DFT results

With optB86b-vdW, we obtain for tetragonal Pd2AuZn3 (space group P4/mmm) (+1.5% biaxial strain in the (001) plane) a volume of 14.7 Å³/atom.
With r2SCAN+D4, we obtain for rhombohedral Ga3Al2P4As (space group R3m) a volume of 20.6 Å³/atom.
Calculations on HfRhPtPd (space group Pmmm) with GGA-PBEsol yield a volume of 15.3 Å³/atom.
With SCAN+rVV10, we obtain for monoclinic CsKAg2ZrS4 (space group P2) a volume of 27.4 Å³/atom.
Calculations on KAgC2 (space group P4/mmm) (-0.75% biaxial strain in the (110) plane) with LDA yield a volume of 21.7 Å³/atom.
With HSE, we obtain for trigonal MgIr2Sn2 (space group P-3m1) a volume of 18.6 Å³/atom.
With r²SCAN, we obtain for tetragonal ScHfO (space group P4/nmm) a volume of 14.9 Å³/atom.
Calculations on orthorhombic ZrIrPtNi (space group Pmmm) with HSE (remark: doubtful: the cells may be in different spin or electronic states, so their differences needn't come from the stated change) yield a volume of 15.1 Å³/atom.